DFT results

HfTiZnIn [P4mm] by r2SCAN -> average on-site plus induced spin moment μ<sub>s</sub> per Ti 1.22 Bohr magnetons
Hf<sub>4</sub>PdAg [P4/mmm] by r2SCAN -> unscreened plasma frequency 3.70 eV, Fermi-surface rms average of v<sub>F</sub> 4.12 ×10⁵ m/s, electrical resistivity times electron MFP 18.1 ×10⁻¹⁶ Ω m², ω<sub>p</sub>,min 2.81 eV, max. plasma freq. 4.07 eV, ρ × λ (best axis) 14.5 ×10⁻¹⁶ Ω m²